First-principles data

Formula & Symmetry & Functional & Bulk modulus [GPa] \\
\hline
MnCrCdO4 & C2/c, #15 & PET-OMat-S (machine-learned potential) & 144 \\
ordered Sn0.5Ge0.5 & P63/mmc, #194 & DFT-PBE & 48 \\
TaZrC2 & P4/mmm, #123 & DFT (LDA) & 304 \\
ordered WGe0.5Si0.5O4 & Pmmm, #47 & PET-OMAD-S (machine-learned potential) & 252 \\